First-principles data

PBE+D3(BJ) run on InSbTe3 (C2/m), 2D slab, 1L finished: vacuum work function = 4.94 eV
vdW-DF run on O4TiV (Cmmm) finished: net spin moment = 0.17 Bohr magnetons per atom
revPBE+D3(BJ) run on romarchite (OSn), 2D slab, 3L finished: calculated Eg (direct) = 2.018 eV [lab value: bulk OSn (P4/nmm): smallest direct gap 2.5 eV]
DFT (PBEsol) run on CoLiO2 (P4/mmm), F replacing O (next to 2 Co and 4 Li), 25% F substitution finished: D(E) averaged from about 0.4 eV below to about 0.4 eV above EF = 0.734 states/eV per atom, electron spin polarization in an energy window around EF = -51.21 %, total magnetization of the cell = 6.058 Bohr magnetons, maximum spin magnetic moment on a single atom = 2.455 Bohr magnetons
MACE-MPA-0 (machine-learned potential) run on NiPtSi2 (Pmn21) finished: V/N = 13.8 Å3/atom
r2SCAN meta-GGA run on SnSi7 (Fmm2) finished: calculated bandgap = 0.68 eV
DFT-LDA run on Sn6SiGeO16 (Immm) finished: effective mass of electrons = 0.21 m0
MEAM (force field) run on hcp Ni(10-10) surface (P63/mmc), 12.7 Å thick finished: E_surf = 1.67 J/m2 [lab value: Ni (phase not stated): mean surface energy 1.81 J/m² (at melting point)]
DFT (PBE) run on monoclinic Li2O3Zr (C2/c) finished: effective mass of electrons = 0.77 m0
r²SCAN+D3(BJ) run on As5Ga6Sb (R3), Ge replacing Ga (site 3 of 4), 1 of 12 replaced (remark: doubtful: it includes the strain energy of another functional's geometry) finished: substitution energy E_sub = 1.57 eV
r²SCAN+rVV10 run on AgSc, (110) thin film, t ≈ 10 Å, outermost Sc atoms replaced with Li finished: vacuum work function = 3.39 eV
optB88-vdW run on TiNiGe2 (Pmn21), (100) surface, 5.8 Å film finished: D(E) averaged from about 0.2 eV below to about 0.2 eV above EF = 0.782 states/eV per atom
r2SCAN meta-GGA run on fluorite-type Cl2Sr, Hg replacing Sr, 1 of 16 replaced finished: substitution energy E_sub = 6.81 eV
MACE-MPA-0+D3(BJ) (machine-learned potential) run on MgO3Zn2 (P21), neutral O monovacancy (site 2 of 3), supercell size: 24 atoms, reference: pure elements finished: E_f = 5.41 eV
optB86b-vdW run on Hf2O9Pb3Zr (Amm2) (remark: doubtful: it includes the strain energy of another functional's geometry) finished: formation enthalpy = -2.76 eV per atom
DFT (PBE) run on Sn2GeSi (Pmm2), As substituting for Sn (next to 2 Ge and 2 Sn), under +0.5% of biaxial strain in the (001) plane ({001} on the underlying tetragonal axes), 25% As finished: D(E) averaged from about 0.4 eV below to about 0.4 eV above EF = 0.334 states/eV per atom